1. wz-AlN with B on 16.7% of all cation sites, ordered into alternate cation layers along c, stress-free, Al40B8N48 cell, single domain: r²SCAN+rVV10 clamped-ion piezoelectric constant e33 -0.45 C/m², internal-strain part of the piezoelectric constant e33 1.99 C/m², clamped-ion elastic constant C33 521 GPa
2. an isolated pair of neutral Ti and Fe atoms, lowest electronic state found, classical scattering by the repulsive part of the potential, by centre-of-mass energy: scalar-relativistic r²SCAN (remark: not checked against measurements) momentum-transfer cross section (at 100 eV) 2.77 Å², momentum-transfer cross section (at 300 eV) 1.76 Å², momentum-transfer cross section (at 1000 eV) 0.988 Å², momentum-transfer cross section (at 3000 eV) 0.498 Å²